Calculated properties

stannite SnCdCu2S4, -1% uniaxial strain along [110]
functional: PET-OMat-S (machine-learned potential)
energy relative to the unstrained cell: 0.489 meV/atom
uniaxial stress, positive in tension: -0.728 GPa

In2Al2PAs3 in Cmm2, -1.5% biaxial strain in the (001) plane
functional: MACE-MPA-0 (machine-learned potential)
energy relative to the unstrained cell: 2.638 meV/atom
mean in-plane stress, positive in tension: -1.135 GPa

MgGeN2 in R-3m, +1% uniaxial strain along [1-100], other dimensions held
functional: r²SCAN
energy relative to the unstrained cell: 1.386 meV/atom
uniaxial stress, positive in tension: 4.658 GPa

B20 CrGe in P213, -3% biaxial strain in the (001) plane, other dimensions held
functional: GGA-PBEsol
remark: doubtful
energy relative to the unstrained cell: 35.21 meV/atom

Mg6GeO8 in #225, +1.6% biaxial strain in the (001) plane, other dimensions held
functional: rigid-ion Morse (force field)
energy relative to the unstrained cell: 5.203 meV/atom
mean in-plane stress, positive in tension: 4.893 GPa

MoW2Se4Te2 in #156, +0.75% biaxial strain in the (0001) plane
functional: r²SCAN+D3(BJ)
energy relative to the unstrained cell: 1.534 meV/atom
mean in-plane stress, positive in tension: 1.502 GPa

AgCuPt2Mn4 in #21, +3% biaxial strain in the (001) plane
functional: PET-OMat-S (machine-learned potential)
energy relative to the unstrained cell: 17.75 meV/atom
mean in-plane stress, positive in tension: 6.151 GPa

InPd7 in #139, -4.5% uniaxial strain along [001]
functional: r²SCAN
remark: doubtful
energy relative to the unstrained cell: 6.273 meV/atom

Sn2TiSe6, 2D slab, +4% biaxial strain in its plane
functional: r²SCAN
energy relative to the unstrained cell: 29.87 meV/atom
mean in-plane stress, positive in tension: 2.713 N/m

Pt3Si in #12, -1% biaxial strain in the (100) plane
functional: PET-OMat-S (machine-learned potential)
energy relative to the unstrained cell: 2.528 meV/atom
mean in-plane stress, positive in tension: -2.605 GPa

AlGa3PAs3 in #25, +3% uniaxial strain along [100]
functional: r²SCAN
energy relative to the unstrained cell: 7.250 meV/atom
uniaxial stress, positive in tension: 3.495 GPa

SnCd6S3Se4 in #8, +2% biaxial strain in the (001) plane, other dimensions held
functional: PET-OMAD-S (machine-learned potential)
energy relative to the unstrained cell: 7.866 meV/atom
mean in-plane stress, positive in tension: 2.757 GPa

CIF3 in #36, +1.5% biaxial strain in the (010) plane, other dimensions held
functional: SevenNet-0+D3(BJ) (machine-learned potential)
energy relative to the unstrained cell: 0.424 meV/atom
mean in-plane stress, positive in tension: 0.218 GPa

WO3 in #113, +4.5% shear strain between [110] and [001]
functional: r²SCAN
energy relative to the unstrained cell: 5.598 meV/atom
shear stress: 2.838 GPa

σ-AlTa2 in #136, +1.2% biaxial strain in the (001) plane
functional: EAM (force field)
energy relative to the unstrained cell: 4.345 meV/atom
mean in-plane stress, positive in tension: 3.141 GPa

keatite (SiO2), -1.5% uniaxial strain along [110]
functional: PET-OMat-S (machine-learned potential)
energy relative to the unstrained cell: 0.668 meV/atom
uniaxial stress, positive in tension: -0.935 GPa

TlBa2PCl2 in #187, -2.25% uniaxial strain along [1-100]
functional: rev-vdW-DF2
energy relative to the unstrained cell: 1.694 meV/atom
uniaxial stress, positive in tension: -0.665 GPa

Ge7Si in Cm, +1.5% uniaxial strain along [100]
functional: rSCAN
energy relative to the unstrained cell: 2.321 meV/atom
uniaxial stress, positive in tension: 2.235 GPa

ordered SnSe0.5Te0.5, 2D slab, -1.2% biaxial strain in its plane
functional: LDA
energy relative to the unstrained cell: 3.521 meV/atom
mean in-plane stress, positive in tension: -1.887 N/m

Zn5HgSe3Te3 in P3m1, +4.5% shear strain between [11-20] and [1-100]
functional: Stillinger-Weber (force field)
energy relative to the unstrained cell: 4.670 meV/atom
shear stress: 1.269 GPa

ordered In0.75Ga0.25As in #38, +4.5% biaxial strain in the (001) plane, other dimensions held
functional: r²SCAN
energy relative to the unstrained cell: 42.51 meV/atom
mean in-plane stress, positive in tension: 4.823 GPa

ordered Si0.5Ge0.25Sn0.25 in #25, +4.5% biaxial strain in the (001) plane
functional: r²SCAN
energy relative to the unstrained cell: 36.18 meV/atom
mean in-plane stress, positive in tension: 5.097 GPa

ZrNiGe in Pnma, +2% uniaxial strain along [100]
functional: PET-OMAD-S (machine-learned potential)
energy relative to the unstrained cell: 3.258 meV/atom
uniaxial stress, positive in tension: 3.509 GPa

NiTa8C4S8 in #166, -0.5% biaxial strain in the (0001) plane
functional: PET-OMat-S (machine-learned potential)
energy relative to the unstrained cell: 0.743 meV/atom
mean in-plane stress, positive in tension: -1.577 GPa